Compound, Space group, Case, Theory, Result, measured
Ca1 Co2 Ge2, "I4/mmm, #139", -, r2SCAN+rVV10, volumetric mass density 6.39 g cm⁻³; E_compound − E_competing phases -50 meV atom⁻¹; cohesion energy 4.47 eV/atom; density of states at the Fermi energy 0.33 per eV per atom, -
B1 Pb1 Ti3, "Pm-3m, #221", -, r2SCAN+rVV10, volumetric mass density 7.43 g cm⁻³; E_compound − E_competing phases 46 meV atom⁻¹; cohesion energy 5.25 eV/atom; density of states at the Fermi energy 0.71 per eV per atom, -
Lu8 Na7 Pd1 S16, "R3m, #160", -, PBEsol, volumetric mass density 5.37 g cm⁻³; density of states at the Fermi energy 0.21 per eV per atom, -
beta-vanadium pentoxide, -, -, r2SCAN+rVV10, volumetric mass density 3.87 g cm⁻³; E_compound − E_competing phases 10 meV atom⁻¹; cohesion energy 5.94 eV/atom, "V2O5 (Pmmn): density 3.36 g/cm³ (293 K), cohesive energy 5.6292 eV per atom (0 K)"
ThCr2Si2-type SrCo2Si2, I4/mmm, -, r2SCAN+rVV10, volumetric mass density 5.34 g cm⁻³; E_compound − E_competing phases -9 meV atom⁻¹; cohesion energy 4.78 eV/atom; density of states at the Fermi energy 0.32 per eV per atom, -
Li1 Lu8 Na7 S16, "R-3m, #166", -, HSE06, volumetric mass density 5.00 g cm⁻³; E_compound − E_competing phases 4 meV atom⁻¹, -
Tl2WO4 (thallium tungstate), "P-3m1, #164", -, r2SCAN, volumetric mass density 7.79 g cm⁻³; E_compound − E_competing phases 10 meV atom⁻¹; cohesion energy 5.11 eV/atom, Tl2WO4 (hexagonal): density 7.854 g/cm³
Al1 Si31, "I-43m, #217", -, r2SCAN, volumetric mass density 2.29 g cm⁻³; E_compound − E_competing phases 32 meV atom⁻¹; cohesion energy 4.60 eV/atom; density of states at the Fermi energy 0.13 per eV per atom, -
LaMg2Ga2, P4/mmm, -, r2SCAN, volumetric mass density 4.71 g cm⁻³; E_compound − E_competing phases 38 meV atom⁻¹; cohesion energy 3.09 eV/atom; density of states at the Fermi energy 0.49 per eV per atom, -
Ce1 Ge2 Mg2, "P4/mmm, #123", -, r2SCAN, volumetric mass density 5.09 g cm⁻³; E_compound − E_competing phases 30 meV atom⁻¹; cohesion energy 3.60 eV/atom; density of states at the Fermi energy 0.55 per eV per atom, -
N1 S15 Zn16, "I-43m, #217", no spin, r2SCAN, volumetric mass density 4.22 g cm⁻³; cohesion energy 3.14 eV/atom; density of states at the Fermi energy 0.214 per eV per atom, -
OsB2, P63/mmc, -, r2SCAN+rVV10, volumetric mass density 13.03 g cm⁻³; E_compound − E_competing phases 13 meV atom⁻¹; cohesion energy 7.22 eV/atom; density of states at the Fermi energy 0.33 per eV per atom, "OsB2 (orthorhombic, Pmmn): density 12.83 g/cm³ (theoretical density from lattice)"
In3 Zr1, "I4/mmm, #139", -, r2SCAN+rVV10, volumetric mass density 8.20 g cm⁻³; E_compound − E_competing phases -28 meV atom⁻¹; cohesion energy 3.84 eV/atom; density of states at the Fermi energy 0.32 per eV per atom, -
Po1 S15 Zn16, "I-43m, #217", -, r2SCAN, volumetric mass density 4.46 g cm⁻³; E_compound − E_competing phases 23 meV atom⁻¹; cohesion energy 3.11 eV/atom, -
Ba1 Ca15 S16, "Im-3m, #229", -, r2SCAN, volumetric mass density 2.73 g cm⁻³; E_compound − E_competing phases 22 meV atom⁻¹; cohesion energy 4.95 eV/atom, -
Au1 Lu8 Na7 S16, "C2/m, #12", no spin, HSE06, volumetric mass density 5.37 g cm⁻³, -
BaGaGeH, P3m1, -, r2SCAN+rVV10, volumetric mass density 5.57 g cm⁻³; E_compound − E_competing phases -38 meV atom⁻¹; cohesion energy 3.55 eV/atom, -
Ag1 Lu8 Na7 S16, "R-3m, #166", -, HSE06, volumetric mass density 5.21 g cm⁻³; E_compound − E_competing phases 5 meV atom⁻¹, -
Ca15MnS16, Im-3m, -, r2SCAN, volumetric mass density 2.67 g cm⁻³; E_compound − E_competing phases 16 meV atom⁻¹; cohesion energy 4.92 eV/atom, -
Au1 Ba2 I1 O2, "R-3m, #166", -, r2SCAN+rVV10, volumetric mass density 6.18 g cm⁻³; E_compound − E_competing phases 22 meV atom⁻¹; cohesion energy 4.67 eV/atom, -
Na7Lu8MgS16, R-3m, -, HSE06, volumetric mass density 5.13 g cm⁻³; E_compound − E_competing phases 24 meV atom⁻¹, -
Ag1 Ba2 Br1 O2, "R-3m, #166", -, r2SCAN+rVV10, volumetric mass density 5.14 g cm⁻³; E_compound − E_competing phases 27 meV atom⁻¹; cohesion energy 4.64 eV/atom, -